Computed values

Formula  Case  Theory  Remark  Thermodynamic transition level ε(+1/0) relative to the valence band maximum of amorphous ZrO2 [eV]
near-interfacial V_O defect containing 2 added H atoms, a-ZrO2 on a-Al2O3  d_int = 0.1 Å (in a-Al2O3, from interface #1)  HISS  one site in one model; a metastable level in HSE06; the same calculation in HSE06 missed its lab check  3.18